Within r2SCAN, Mn_Ag in RbKAg2Te2 (P-3m1) (substituted fraction x = 1/8) is found to have a ΔE_sub of 0.88 eV.
The (010) surface plane of Ti5Sb (Cmmm) (film thickness 19.5 Å) was studied in r2SCAN, where its density of electronic states g(E) within roughly 0.2 eV on either side of the Fermi level equals 1.286 states/eV per atom.
Al_P^0 in In2Al2PAs3 (Amm2) (cell size N_atoms = 32) was studied in HSE06, where its theoretical largest gap near E_F equals 0.607 eV and its theoretical energy gap between occupied and unoccupied states equals 0.069 eV.
SnGe6Si (I-4) was studied in r2SCAN, where its volume per atom equals 23.8 Å³ per atom.
A sheet of InGaSe3 (P21/m) (4 layers) was studied in HSE06+D3(BJ), where its E_vac − E_CBM equals 4.77 eV.
V_Cu^0 in TlCuF3 (I4/mcm) (30 atoms per supercell, pure elements as reference) was studied in PET-MAD-S 1.6 (machine-learned potential), where its E_f equals 2.03 eV.
Within r2SCAN, Ti_Ge^0 (4-fold site) in La2TiIr4Ge3 (P-4m2) (cell size N_atoms = 30) is found to have an average outward movement of the atoms coordinating the defect site of -0.075 Å and a maximum atomic displacement in the host lattice of 0.108 Å.
Within N12, Vac_V^0 (site 1 of 8) in V2IrCoSi2 (Pm) (cell size N_atoms = 48) is found to have a net spin magnetic moment per cell of 1 Bohr magnetons and a maximum spin magnetic moment on a single atom of 0.289 Bohr magnetons.
Within HSE06, Mg3BN3 (P4/mmm) is found to have a theoretical largest gap near E_F of 1.238 eV and a theoretical energy gap between occupied and unoccupied states of 1.238 eV.
The (100) surface plane of PtAu3In2 (C2/m) (film thickness 12.7 Å) was studied in r²SCAN+SOC, where its vacuum work function equals 4.55 eV.
Within PBEsol, RbCoO6I (P312) is found to have a density of electronic states g(E) within roughly 0.4 eV on either side of the Fermi level of 0.413 states/eV per atom, a spin polarisation near the Fermi level of -73.62 % and a maximum spin magnetic moment on a single atom of 0.686 Bohr magnetons.
Within r2SCAN, the (11-20) surface plane of CoPt3Ni3 (R3m) (film thickness 4.0 Å) is found to have a magnetic moment per atom of 0.90 μB per atom.
A sheet of CuRuBr6 (C2/m) (2 layers) was studied in r²SCAN+D3(BJ), where its maximum spin magnetic moment on a single atom equals 1.328 Bohr magnetons.
Si_Ge in K4Au7Ge2 (R-3m) (substituted fraction x = 1/4) was studied in r²SCAN+SOC, where its density of electronic states g(E) within roughly 0.4 eV on either side of the Fermi level equals 0.233 states/eV per atom.
V_Se^0 (site 1 of 2) in a sheet of HBiSe2O6 (cell size N_atoms = 30) was studied in optB86b-vdW (remark: doubtful), where its ionization potential (IP) equals 5.83 eV.
Within TM, the (10-10) surface plane of Be3ZnCd2Se3Te3 (P31m) (film thickness 18.3 Å) (remark: doubtful: it includes the strain energy of another functional's geometry) is found to have a surface formation energy of 0.35 J m-2.
Within HSE06, a neutral Pd-on-Mg antisite in MgPt4PdSb (P4/mmm) (28-atom cell, from the pure elements) (remark: doubtful: it includes the strain energy of another functional's geometry) is found to have an E_f of 2.82 eV.
Within MACE-MPA-0 (machine-learned potential), ScInGa2Al3N7 (Cm) is found to have a transverse acoustic velocity v_T in polycrystalline form of 4.054 km/s and a θ_D from elastic constants of 586.3 K.
Within r²SCAN+SOC, the (101) surface plane of Ta5Cu4Ge4 (I4/m) (film thickness 10.3 Å) (remark: doubtful: it includes the strain energy of another functional's geometry) is found to have a surface formation energy of 2.30 J m-2.
Within r2SCAN, Te_Br (site 2 of 2) in K2SrSnBr6 (R3) (8.33% Te doping) is found to have a unit-cell parameter a of 8.069 Å, a c of 20.23 Å, an average distance from the dopant site to its 4 nearest neighbors of 3.265 Å and a relative change in volume per atom of 0.203 %.
Pb_Se (site 2 of 2) in 3R-InSe (substituted fraction x = 1/14) was studied in LDA, where its theoretical energy gap between occupied and unoccupied states equals 0.000 eV.
Bi_Y in CsYZnTe3 (Cmcm) (substituted fraction x = 1/6) was studied in r2SCAN, where its unit-cell parameter a equals 4.437 Å, its unit-cell parameter b equals 17.09 Å, its c equals 11.75 Å, its average distance from the dopant site to its 6 nearest neighbors equals 3.121 Å and its relative change in volume per atom equals 0.443 %.
ZrTi3N2 (Amm2) was studied in MS1, where its density of electronic states g(E) within roughly 0.2 eV on either side of the Fermi level equals 0.461 states/eV per atom.
Ti_Rh^0 in TiRhP (P31m) (cell size N_atoms = 27) was studied in PBEsol, where its density of electronic states g(E) within roughly 0.4 eV on either side of the Fermi level equals 0.666 states/eV per atom.